Calculated properties

According to r²SCAN-D4//PBE0-D3(BJ), the gas-phase reaction Ge(NMe2) → Ge + NMe2 (remark: not checked against measurements) has a bond dissociation enthalpy at 298 K of 300.5 kJ/mol.

At the rev-vdW-DF2//r²SCAN+rVV10 level, bis(ethylcyclopentadienyl)ruthenium adsorbed on a full inhibitor layer of trimethoxy(propyl)silane (bound by Si(nPr)(OMe)3 → SiC5H13O2* + CH3O*; 1.7 per nm²) on bare TiN(100) (1.78 nm² cell) (remark: not checked against measurements; its electronic state is in doubt) shows a molecular adsorption energy (negative if bound) of -0.59 eV.

According to r²SCAN ΔSCF on r²SCAN+rVV10 geometries, a Si atom (in I2Si; bonded to 2 I, and to 2 Si of the surface) of reacted SiI4 (split into I2Si (on Ni and Si) and 2 × I (on Ni and Si)) on clean NiSi(010) slab (Miller indices referred to the Pnma cell with b shortest) (coverage 0.89 per nm²) (remark: not checked against measurements; the thin slab distorts; the surface is metastable, as it has a lower form; other products may be lower) has a core-level Si 2p3/2 binding-energy shift (relative to Si bonded to 4 I in gaseous SiI4, after adding the adsorbate-free surface's work function) of -3.92 eV, an initial-state part of the Si 2p3/2 shift (relative to Si bonded to 4 I in gaseous SiI4, after adding the adsorbate-free surface's work function) of -1.52 eV and a final-state (screening) part of the Si 2p3/2 shift (relative to Si bonded to 4 I in gaseous SiI4, after adding the adsorbate-free surface's work function) of -2.40 eV.

According to r²SCAN+rVV10, the reaction Y* + F* + CH3OH(g) → Y(OCH3)* + HF(g) at a top Y atom (originally bonded to 8 F) on YF3(010) slab (1.66 nm² cell) (remark: not checked against measurements) has a reaction energy of the ligand's uptake of 0.52 eV.

According to HSE06 on r²SCAN geometries, an extra Fe atom in amorphous SiO2 (mean over cells' lowest sites) (remark: not checked against measurements; a learned potential made the glass) has a transition level above valence band (+2/+1) of 3.58 eV, a transition level above valence band (+1/0) of 4.39 eV and a transition level above valence band (0/-1) of 6.36 eV.

According to transition-state theory on HSE06-D3(BJ)//r²SCAN+rVV10, the reaction C3H9OSi* + H2 → C3H10OSi + H* at a full inhibitor layer of (dimethylamino)trimethylsilane (bound by SiMe3(NMe2) + H* → SiC3H9* + C2H7N; 2.7 per nm²) on amorphous MoO3 with 4.1 × 10¹⁴ OH/cm² (model of Mo native oxide) (1.46 nm² cell, gas at 10 Pa) (remark: r2SCAN+rVV10 missed its lab check on layers' densities and losses; a higher saddle may lie on the way; one patch of a glass that a learned potential made) has a Arrhenius activation energy of the reaction from the adsorbed state (250 °C) of 1.01 eV, a log10 of the rate constant of the reaction from the adsorbed state in s⁻¹ (250 °C) of 1.5, a log10 of the reverse rate constant in s⁻¹ (250 °C) of 4.7 and a log10 of the reaction probability per collision (250 °C) of -13.0.

At the HSE06 (partly with r²SCAN force constants) + T-matrix and Boltzmann transport level, a sodium dopant on a tin site in cassiterite (SnO2) (charge -3, no free-carrier scattering, 1e20 defects/cm³, averaged over directions) (remark: the same calculation in r2SCAN missed its lab check on dopants that give free carriers; the defect's scattering is probably a little low; the change in the bonds probably reaches beyond the atoms calculated) shows a lattice thermal conductivity at 200 K of 49.0 W/(m K), a lattice thermal conductivity at 400 K of 25.6 W/(m K) and a lattice thermal conductivity at 600 K of 17.5 W/(m K).

At the scalar-relativistic PBE0 level, the selenium–bismuth neutral-atom pair in isolation (lowest electronic state found, relative to the separate atoms) (remark: not checked against measurements) shows an interaction energy (0.8 Å apart) of 644.6 eV, an interaction energy (0.9 Å apart) of 397.4 eV and an interaction energy (1 Å apart) of 249.1 eV.

According to r²SCAN+rVV10, gold (100) surface, bare before adsorption, with 11.9 × 10¹⁴ Br atoms/cm² adsorbed (1.34 nm² cell) (remark: a rebuilt layer, which a real surface needn't reach; from a provisional projection) has a mean ICOHP of the intact back bonds to Au before the modification (surface Au bonded to 1 Br of the added atoms) of -0.68 eV and a mean ICOHP of the intact back bonds to Au after the modification (surface Au bonded to 1 Br of the added atoms) of -0.70 eV.

According to r²SCAN+rVV10, a parallel bilayer of ZrS2 on GaSe with its upper layer shifted 7/12 of the cell's long diagonal from AbbA AbC stacking (sites lettered from the bottom, anions in capitals, strained to a common lattice, AbbA BcA is at 1/3) (remark: not checked against measurements) has an energy relative to AbbA BcA stacking of 17.71 meV per unit cell, an interlayer spacing between the facing atomic planes of 3.262 Å and an electrostatic potential step (vacuum above minus below) of -25.7 mV.

According to r2SCAN, near-interfacial V_O in an amorphous ZrO2/SiO2 bilayer, both layers amorphous (2.7 Å into the amorphous ZrO2 from interface 1, at a site bonded to 3 Zr) (remark: one site in one model; the glass itself may hold the carrier; includes a wider rearrangement of the stack; not converged with the cell's size; a lower structure may be missing; the same calculation in HSE06 missed its lab check) has a transition level above valence band of amorphous ZrO2 (+2/+1) of 3.62 eV.

At the r2SCAN level, a Zn atom (bonded to 5 O; 3.16 Å from the defect) at interstitial H (charge -1; as H on metal; nearest metals In at 1.8 Å, In at 2.1 Å, Zn at 2.5 Å, Ga at 2.5 Å and Zn at 3.2 Å) in amorphous In-Ga-Zn oxide (In:Ga:Zn = 4:2:3) (remark: such values missed their lab check; a learned potential made the glass; usually not the lowest form at this charge) shows a quadrupole coupling C_Q of ⁶⁷Zn of -13.9 MHz and a field-gradient asymmetry η of 0.14.

According to ωB97M-V//ωB97X-D3(BJ), gaseous Ge(allyl)Me2 (name: (allyl)dimethylgermanium) (remark: not checked against measurements) has an adiabatic ionization energy of 6.01 eV.

According to r2SCAN, a Zn atom (bonded to 4 O; 2.61 Å from the defect) at interstitial H (charge +1; as a hydroxyl; nearest metals Ga at 2.3 Å, Ga at 2.5 Å, Zn at 2.6 Å, In at 2.7 Å and Zn at 3.2 Å) in amorphous oxide with a metal composition of In:Ga:Zn = 2:2:1 (remark: not checked against measurements; a learned potential made the glass; without the cell's charged background, about 0.2 eV higher per unit of positive charge; with the core hole its sign may differ) has an initial-state Zn 1s binding-energy shift (relative to its element's mean in the defect-free film) of 0.20 eV and an initial-state Zn 1s binding-energy shift (relative to the same atom without the defect) of 0.24 eV.

According to r²SCAN+rVV10, polar orthorhombic (Pca21) HfO2 with Dy on 6.25% of the cation sites and compensating vacancies on 1.56% of the O sites (stress-free, one quasi-random Hf30Dy2O63 cell, uniform polarization reversal with oxygen crossing the cation planes, through Pbcm) has a mean travel of the anions relative to the cations of 0.701 Å and an effective charge of an anion over its travel of -2.03 e.

According to r²SCAN+rVV10//rev-vdW-DF2, the Langmuir–Hinshelwood step H* + Sc(CH3CH(CH2)CH3)I2* → CH3CH(CH3)CH3* + ScI2* on Al3Sc(111) (Al/Sc-terminated) (remark: this method puts whole depositions too far uphill) has a reaction energy (each species adsorbed separately) of 0.15 eV.

According to optB88-vdW//rev-vdW-DF2, the SiH2F adsorbate on Rh(211) (remark: the same calculation in rev-vdW-DF2 missed its lab check; a bond is so stretched that an adsorbate may be little more than its pieces; some starts fell apart, so it may be short-lived) has a formation energy (against HF(g), SiH4(g) and H2(g)) of -3.00 eV.

According to HSE06 ΔSCF on r²SCAN+rVV10 geometries, a surface O atom (bonded to Ga, Zn and In, and to In of the adsorbate; 1.8 Å below the adsorbate-free surface's top heavy atom) beside intact adsorbed InCl3 on clean amorphous InGaZnO4 (coverage 0.86 per nm²) (remark: its lab check passed, but had no case like this; one small patch, and a learned potential made the glass) has a core-level O 1s binding energy (from the vacuum level of the adsorbate-free surface, calibrated to one measured line) of 536.50 eV and a core-level O 1s binding-energy shift (relative to the substrate's own line) of 0.46 eV.

At the ωB97X-D3(BJ) level, gaseous TiCpMe2⁻ (triplet, anion of: (cyclopentadienyl)dimethyltitanium) shows a shortest Ti-C distance (center to ligand) of 2.226 Å, a longest Ti-C distance (center to ligand) of 2.449 Å, a C-Ti-C angle of 104 degrees, a smallest C-Ti-Cp angle of 127 degrees and a largest C-Ti-Cp angle of 129 degrees.

According to ωB97M-V//ωB97X-D3(BJ), the gas-phase dissociation BH2(AsH3)⁺ → BH(AsH3)⁺ (rearranged) + H (remark: not checked against measurements) has a dissociation energy at 0 K of 3.97 eV.

At the HSE06-D3(BJ)//r²SCAN+rVV10 level, the reaction Mg* + 2 F* + 2 PMe3(g) → Mg vacancy + MgF2(PMe3)2(g) at a top Mg atom (originally bonded to 5 F) on MgF2(110) slab (1.58 nm² cell) (remark: not checked against measurements) shows an overall reaction energy per atom removed of 3.97 eV.

At the PBEsol level, polar orthorhombic (Pca21) ZrO2 with Y on 12.5% of the cation sites and compensating vacancies on 3.12% of the O sites, with the dopants filling adjacent cation planes in turn, normal to the polar phase's a axis (stress-free, Zr28Y4O62 cell, single domain, axis 1 the long one and 3 along the polarization as counted from fluorite) (remark: not checked against measurements; the polar phase is strongly distorted) shows a piezoelectric constant d33 of -1.2 pm/V, a piezoelectric constant d31 of 0.2 pm/V, a piezoelectric constant d32 of -2.0 pm/V, a piezoelectric constant d15 of 1.1 pm/V, a piezoelectric constant d24 of 16.7 pm/V and a piezoelectric constant d33,f of a clamped film (along c) of -1.87 pm/V.

According to B3LYP-D4/C-PCM, the second transition state in the aqueous oxidation of the Si-H bond of Si(SiH3)(NH2)(OH)-H (a cluster model of silicon with nitrogen) by peracetic acid (3 further explicit waters, etchant at 1 mol/L, multistep oxidation; at this point: H-O forms, Si-H breaks and O-O breaks) has a Si-H distance (bond to the leaving group) of 1.582 Å and a magnitude of the imaginary frequency of 592 cm-1.

At the r²SCAN ΔSCF on r²SCAN+rVV10 geometries level, a surface Ta atom (bonded to 10 Ta, and to C and O of the adsorbate; 0.1 Å above the adsorbate-free surface's top heavy atom; one of 4 alike) beside the adsorbed product of the step Ru(dmbd)(CO)3 → Ru(dmbd)(CO)2* + CO* (dmbd = 2,3-dimethylbutadiene) on clean (110) surface of tantalum (coverage 0.81 per nm²) (remark: its lab check passed, but had no case like this; the product may have lower forms) shows a core-level Ta 4f7/2 binding energy (from the Fermi level, calibrated to one measured line) of 22.25 eV, a core-level Ta 4f7/2 binding-energy shift (relative to the substrate's own line) of 0.68 eV, an initial-state part of the Ta 4f7/2 shift (relative to the substrate's own line) of 0.73 eV and a final-state (screening) part of the Ta 4f7/2 shift (relative to the substrate's own line) of -0.05 eV.

According to RPBE//rev-vdW-DF2, the reaction Rh(Me-amd)(CO)2* → Rh(CO)2* + Me-amd* on Al/Rh-terminated RhAl(110) (Me-amd: N,N'-dimethylacetamidinate) (remark: this method puts whole depositions too far uphill) has a reaction energy (each species adsorbed separately) of -0.83 eV.

According to ωB97X-D3(BJ), the gas-phase oxidative addition Ru(Me-amd)2(CO) + H2O → RuH(Me-amd)2(OH)(CO) (Me-amd: N,N'-dimethylacetamidinate) has a reaction entropy at 298 K and 1 bar of -176.6 J/(mol K) and a zero-point contribution to the reaction enthalpy of 8.4 kJ/mol.

At the r²SCAN+rVV10 level, the reaction C=C + HF → C(F)-CH of one molecule with one C=C bond in hydrogenated amorphous carbon (a-C:H) with 36% H (modelled as C96H54) (at one 1.32 Å bond picked as typical, with the attacked C bonded to 3 C, and the double bond's other C to 3 C at angles of 116° and 126° to the bond) (remark: barely checked against measurements; the glass is a bond-switching model; probably about 0.2 eV too low, to judge by coupled cluster on molecules) shows a transition-state energy (relative to the free gas and the empty glass) of 1.76 eV and an activation barrier (from the molecule's lowest state beside the bond) of 2.32 eV.

According to RPBE//r²SCAN+rVV10, the reaction CH3* + H* → CH4(g) (recombinative desorption) at neighbouring atoms of two dimers in one row (Ge-CH3 and Ge-H) on otherwise H-terminated Si(001)-(2×1) (2.36 nm² cell) (remark: r2SCAN+rVV10 missed its lab check on barriers; a state with two lone dangling bonds may have a lower, spin-polarized form) has an activation barrier (from the start of the path) of 2.33 eV and a reverse barrier (from the adsorbed products) of 1.34 eV.

According to r²SCAN-D4//ωB97X-D3(BJ), the gas-phase dissociative electron attachment e⁻ + AlH3(SMe2) → AlH3⁻ + Me2S (remark: not checked against measurements) has a thermochemical threshold energy at 0 K of 0.42 eV.

According to rev-vdW-DF2, cyclo[CH2CH2CH2CH2CHCH] adsorbed on Si-terminated C49-TiSi2(021) (axes a < c < b) has a zero-point energy change on adsorption of 0.02 eV, a net Bader charge on the adsorbate of -1.13 e, a work function change on adsorption (one adsorbate per 1.36 nm²) of -0.55 eV and a highest harmonic wavenumber of the adsorbate of 2968 cm-1.

At the B2GP-PLYP-D3(BJ)//ωB97X-D3(BJ) level, the gas-phase DEA pathway of Fe(CO)2(NO)2 with Fe(CO)(NO)2⁻ as the ionic fragment and CO as the neutral fragment (remark: not checked against measurements) shows a thermochemical threshold energy at 0 K of -0.24 eV.

According to scalar-relativistic r²SCAN, the neon–mercury neutral-atom pair in isolation (lowest electronic state found, the interaction energy over the bare nuclei's repulsion) (remark: not checked against measurements) has a screening function (1.2 Å apart) of 0.00459, a screening function (1.3 Å apart) of 0.00325, a screening function (1.4 Å apart) of 0.00231, a screening function (1.5 Å apart) of 0.00164, a screening function (1.6 Å apart) of 0.00118 and a screening function (1.8 Å apart) of 0.000614.